Simulation summary

crystal	space group	functional	remark	highest Γ-point phonon frequency [cm^-1]
SrFe2O4	Pnma, no. 62	r²SCAN+U	without LO-TO splitting	600